Computed values

Compound  Symmetry  System  Theory  Remark  A_iso(¹⁷⁷Hf) [MHz]  b(¹⁷⁷Hf) in A∥ = a + 2b [MHz]
HfO2 (hafnium dioxide)  #29  O_i defect, charge -1, spin 1/2, about C1 symmetry, nucleus: Hf with 8 O at 2.06 to 2.49 Å, 2.1 Å from the atom with the most spin  DD-PBE0 on HSE06 geometries  this charge is never the stable one; the electron may be partly the host's own; the isotropic part lacks core polarization  -24.4  0.89